transition-state theory on optB88-vdW//r²SCAN+rVV10 (no better than guessing on published processes) gives the initial uptake of (2,4-dimethylpentadienyl)(ethylcyclopentadienyl)ruthenium after the inhibitor 3-hexyne (100 Pa; a full layer wherever it stays) on bare TiN(100) vs. amorphous SiO₂ (4.1 OH nm⁻²) (precursor at 10 Pa) (remark: r2SCAN+rVV10 missed its lab check on sticking probabilities; first steps on ideal surfaces, not a film's selectivity; one patch of a glass that a learned potential made; the limits are for a further step that takes 1 s or no time; the slab has a lower form; this approach missed its lab check on selectivity; uptake on SiO2 is rough; uptake on TiN(100) is rough) a lower limit of lg(r_TiN(100)/r_SiO₂) at 150 °C of -54.6 and a log10(r_TiN(100)/r_SiO₂) upper bound (150 °C) of -50.4.